clean Mo(110) vs. amorphous Ta2O5 with 4.7 OH/nm², initial uptake of MoCl5 after the inhibitor pyridine (100 Pa; a layer with a one-molecule gap in each cell wherever it stays), precursor at 10 Pa; transition-state theory on rev-vdW-DF2//r2SCAN+rVV10 (no better than guessing on published processes) (remark: this method missed its lab check on sticking probabilities; first steps on ideal surfaces, not a film's selectivity; one patch of a glass that a learned potential made; the limits are for a further step that takes 1 s or no time; the slab has a lower form; this approach missed its lab check on selectivity; uptake on Mo(110) may be too high; uptake on Ta2O5 may be too high); lower bound on log10 of the ratio of uptake rates, Mo(110) to Ta2O5, at 550 °C: -3.0; upper limit of log10 of the uptake rate on Mo(110) over that on Ta2O5 at 550 °C: 0.0